Calculated properties

## isolated Cu atom on Ir(111) precovered with 1/4 monolayer of S
r²SCAN+rVV10 results
remark: the added element's arrangement is assumed
distance to the closest Ir atom at the energetically most favorable site: 2.51 Å
vertical adatom height in the most favourable adsorption site, referenced to the clean surface's outermost atom: 0.29 Å
net Bader charge at the lowest-energy adsorption site: 0.42 e
unsigned Hirshfeld spin moment of the adatom in its ground-state adsorption site: 0.00 μB